Calculated properties

formula & system & method & remark & ΔSBH for electrons (positive = increase in effective work function) [eV] \\
\hline
H interstitial in an electrode/dielectric/electrode stack of amorphous HfO₂ between TiN(001) & 3.2 Å inside the electrode from interface 1, 8.6×10¹³ per cm² & HSE06 & one site in one model; only its sign was checked against measurements & 0.00 \\